DFT results

Calculations on the Bi10Ca11(001) surface (I4/mmm) (terminated by half a plane of Bi over 4 Ca) with r2SCAN+rVV10 yield an outward relaxation of surface Bi atoms relative to the slab center of 0.04 Å.

With r2SCAN meta-GGA, we obtain for the (110) surface of Ta3Si (P42/n) (ending in Ta over Ta and TaSi) an outward relaxation of surface Ta atoms relative to the slab center of -0.26 Å.

With r2SCAN+rVV10, we obtain for the (100) surface of Ca5Bi3O (I4/mcm) (ending in Ca2Bi over CaBiO) an outward relaxation of surface Ca atoms relative to the slab center of -0.15 Å and an outward relaxation of surface Bi atoms relative to the slab center of 0.16 Å.

With r2SCAN+rVV10, we obtain for the CrH16C8O2Br2(010) surface (P-1) (terminated by half a plane of H over half a plane of H and HC) an outward relaxation of surface H atoms relative to the slab center of 0.07 Å.

Calculations on the In3AgP2Se2(114) surface (P-4m2) (terminated by In3AgP2Se2 over In3AgP2Se2) with r2SCAN+rVV10 yield an outward relaxation of surface P atoms relative to the slab center of 0.19 Å and an outward relaxation of surface Ag atoms relative to the slab center of -0.58 Å.

Calculations on the (101) surface plane of antimony(III) sulfide (Sb2S3) (P21/m) (terminated by S over Sb) with r2SCAN+rVV10 yield an outward relaxation of surface S atoms relative to the slab center of 0.07 Å.

With r2SCAN meta-GGA, we obtain for the PtFe8(100) surface (I4/mmm) (terminated by 3 Fe over Fe2Pt) an outward relaxation of surface Fe atoms relative to the slab center of -0.04 Å.

Calculations on the Pd5Ge(001) surface (C2/m) (terminated by half a plane of Pd over Pd) with r2SCAN meta-GGA yield an outward relaxation of surface Pd atoms relative to the slab center of -0.17 Å.

With r2SCAN meta-GGA, we obtain for the (100) surface plane of bilayer calcium ruthenate (Ca3Ru2O7) (P2/c) (terminated by O over Ca) an outward relaxation of surface O atoms relative to the slab center of -0.04 Å.

With r2SCAN meta-GGA, we obtain for the NaCaBe2B2O6F(010) surface (Cc) (terminated by Be2O (out of Be2B2O2) over F, O, O, B2O (out of Be2B2O2) and O) an outward relaxation of surface O atoms relative to the slab center of -0.14 Å.

With r2SCAN meta-GGA, we obtain for the ErSeO3Cl(101) surface (Pnma) (terminated by O (out of SeO) over Se (out of SeO) and Cl) an outward relaxation of surface O atoms relative to the slab center of -0.09 Å.

Calculations on the CuSiAsS(11-20) surface (R3m) (terminated by CuSiAsS over CuSiAsS) with r2SCAN meta-GGA yield an outward relaxation of surface S atoms relative to the slab center of 0.34 Å, an outward relaxation of surface Si atoms relative to the slab center of -0.56 Å, an outward relaxation of surface Cu atoms relative to the slab center of -0.53 Å and an outward relaxation of surface As atoms relative to the slab center of 0.15 Å.